Task: estimate the evGW0 from r²SCAN result for rutile TiO2 [P42/mnm].
Answer: evGW0 direct band gap 3.75 eV
Experiment gives it a smallest direct gap of 3.2 eV (rutile).